Computed values

r²SCAN run on WCo3 (P-6m2) (remark: has imaginary modes) finished: most imaginary phonon frequency = -48 cm-1, maximum phonon frequency = 269 cm-1